Calculated properties

gaseous TeF3, name: tellurium trifluoride by ωB97M-V//ωB97X-D3(BJ) (remark: not checked against measurements) → IE_v 10.66 eV, adiabatic ionization potential 8.49 eV, EA_vert 2.71 eV, VDE of the anion 3.26 eV
gaseous GeH2(NMe2), name: (dimethylamido)dihydridogermanium by PBE0-D3(BJ)//ωB97X-D3(BJ) (remark: not checked against measurements) → IE_v 7.22 eV, adiabatic ionization potential 6.50 eV, EA_vert 0.66 eV, adiabatic electron affinity (EA_a) 1.42 eV, VDE of the anion 2.28 eV
gaseous GaMe3(PH3), name: trimethyl(phosphine)gallium by PBE0-D3(BJ)//ωB97X-D3(BJ) (remark: not checked against measurements) → IE_v 8.76 eV, adiabatic ionization potential 7.83 eV
gaseous GeH2(SiH3), name: dihydrido(silyl)germanium by CCSD(T)//ωB97X-D3(BJ) (remark: not checked against measurements) → IE_v 8.20 eV, adiabatic ionization potential 7.51 eV, EA_vert 1.26 eV, adiabatic electron affinity (EA_a) 1.98 eV, VDE of the anion 2.66 eV